Simulation summary

When a Pt-for-Pd substitution (Pt_Pd) in Pd₂ZrO₆ in P3̄1m (1/6 substitution) is calculated with r2SCAN+D3(BJ)-ATM, the ΔE_sub is -0.49 eV.
We ran r2SCAN+SOC on Hf substituting for Ru in RuO2 in Pa-3 (1 in 8) and found that its ΔE_sub is -6.10 eV.
We ran HSE06 on a W-for-vanadium substitution (W_V) (site 3 of 3) in V₁₀Si₆C in P3̄1m (1/20 substitution) and found that its ΔE_sub is 0.75 eV.
We ran r2SCAN on Y substituting for Zr (site 2 of 2) in D024 ZrPt3 in P63/mmc (1 in 8) and found that its ΔE_sub is 0.02 eV.
We ran SevenNet-l3i5 (machine-learned potential) on S substituting for Te in AgAlTe2 in I-42d (1 in 16) and found that its ΔE_sub is -0.56 eV.
When Sr substituting for Gd in GdNiO3 in R-3c (1 in 8) is calculated with r2SCAN (remark: doubtful: it includes the strain energy of another functional's geometry), the ΔE_sub is 2.75 eV.
We ran mBEEF on a Cd-for-Ag substitution (Cd_Ag) in AgY₄La in P4/mmm (1/4 substitution) (remark: doubtful: it includes the strain energy of another functional's geometry) and found that its ΔE_sub is -0.05 eV.
When a Fe-for-Ir substitution (Fe_Ir) in PdIrLa₂ in Fm3̄m (1/8 substitution) is calculated with PBEsol, the ΔE_sub is 2.05 eV.
When a Rh-for-Nb substitution (Rh_Nb) in anti-NiAs-type niobium mononitride (1/18 substitution) is calculated with r2SCAN, the ΔE_sub is 3.94 eV.
When Lu at a substitutional site (Lu_V) in vanadium in Im3̄m (1/32 substitution) is calculated with PBEsol, the ΔE_sub is 1.98 eV.
We ran AM05 on a Sn-for-Ge substitution (Sn_Ge) in Rh₆CaGe₃Sb in P6̄m2 (1/9 substitution) (remark: doubtful: it includes the strain energy of another functional's geometry) and found that its ΔE_sub is 0.59 eV.
We ran PBEsol on a Mo-for-Ti substitution (Mo_Ti) (site 2 of 4) in Al₆CuTi₇ in P2/m (1/14 substitution) and found that its ΔE_sub is 0.36 eV.
We ran MS0 on a Hf-for-Zr substitution (Hf_Zr) (site 1 of 2) in Co₃ZrB₂ in R3̄m (1/6 substitution) (remark: doubtful: it includes the strain energy of another functional's geometry) and found that its ΔE_sub is -0.15 eV.
We ran r2SCAN on a Cs-for-Ba substitution (Cs_Ba) in MoHfBa₂O₆ in Fm3̄m (1/8 substitution) and found that its ΔE_sub is 3.04 eV.
When an As-for-Ge substitution (As_Ge) (site 1 of 4) in Ge₂Si₃C₂ in R3m (1/12 substitution) is calculated with HSE06, the ΔE_sub is -0.21 eV.
We ran r2SCAN on a Br-for-S substitution (Br_S) (site 1 of 2) in PtLa₄SeS₂ in P2/m (1/8 substitution) and found that its ΔE_sub is 1.54 eV.
We ran LDA on a S-for-P substitution (S_P) (site 4 of 4) in B₃P₂Sb in P3m1 (1/16 substitution) (remark: doubtful: it includes the strain energy of another functional's geometry) and found that its ΔE_sub is 1.32 eV.
We ran r2SCAN on an Ag-for-Cd substitution (Ag_Cd) in B1 cadmium selenide (1/16 substitution) and found that its ΔE_sub is 1.49 eV.
When a Bi-for-Sn substitution (Bi_Sn) in SnCrO₂ in P6₃/mmc (1/8 substitution) is calculated with r2SCAN, the ΔE_sub is 0.71 eV.
We ran r2SCAN on Li substituting for Ru in B20 RuGe in P213 (1 in 16) and found that its ΔE_sub is -0.38 eV.
We ran GAM on an I-for-S substitution (I_S) (site 3 of 5) in Hf₃S₅Te in P3m1 (1/20 substitution) (remark: doubtful: it includes the strain energy of another functional's geometry) and found that its ΔE_sub is 1.11 eV.
When a Fe-for-Pt substitution (Fe_Pt) in platinum ditelluride in P3̄m1 (1/9 substitution) is calculated with LDA (remark: doubtful: it includes the strain energy of another functional's geometry), the ΔE_sub is 0.54 eV.
When Sc substituting for Pt in PtS in P42/mmc (1 in 16) is calculated with r2SCAN, the ΔE_sub is -2.39 eV.
We ran PBEsol on W substituting for Nb in NbCoGe in F-43m (1 in 8) and found that its ΔE_sub is 1.80 eV.